DFT results

compound & symmetry & method & d_NN(C–H) [angstrom] & d_NN(C–N) [angstrom] \\
\hline
C₁₈H₂₀N₄ & No. 2 & r2SCAN+rVV10 & 1.08 & 1.27 \\